DFT results

orthorhombic MoRh<sub>2</sub> [Cmcm]
functional: r2SCAN
volumetric mass density: 11.78 g/cm³
energy relative to competing phases: -13 meV atom⁻¹
crystal binding energy relative to isolated atoms: 5.76 eV per atom
electronic density of states at the Fermi level N(E<sub>F</sub>): 0.67 per eV per atom